Calculated properties

GAM predicts that monoclinic Ge₃S₂I₂ (C2/m) has a mean electron effective mass of 0.24 m_e. SevenNet-l3i5 (machine-learned potential) predicts that tetragonal TlCuF₃ (I4/mcm) (remark: without LO-TO splitting) has a highest zone-center phonon frequency of 427 cm-1. HSE06 predicts that a neutral N-on-C antisite (next to 6 Ti) in HfTi2C2N (P3m1) (54-atom cell, from the pure elements) (remark: doubtful: it includes the strain energy of another functional's geometry) has a formation energy of -1.50 eV. rev-vdW-DF2 predicts that Br substituting for Te in W2Mo2S7Te (Pm) (1 in 4) (remark: doubtful: it includes the strain energy of another functional's geometry) has a substitution energy of 0.14 eV. HSE06 gives the (100) surface of AgInBi (Immm) (4.2 Å film) a density of states within about 0.2 eV of the Fermi level of 0.394 states/eV per atom. r2SCAN gives a (110) slab of tetragonal IrCoGe₂ (P4/mmm) (slab thickness = 4.1 Å) (remark: doubtful) a work function of 4.80 eV. PET-OMAD-S (machine-learned potential) predicts that a (110) slab of orthorhombic Sr₂Sn₂Bi (Cmmm) (slab thickness = 13.1 Å) has a surface energy of 0.52 J/m2. r2SCAN gives CaLaFe2O6 (Pmn21) a lattice constant a of 7.674 Å, a lattice constant b of 5.450 Å and a lattice constant c of 5.432 Å.